Computed values

When Ba on top of O-terminated diamond(001) is calculated with r2SCAN, the areal energy density of the interface is -4.13 J/m^2.
We ran r2SCAN on Gd on top of SiGe(110) and found that its areal energy density of the interface is -2.74 J/m^2.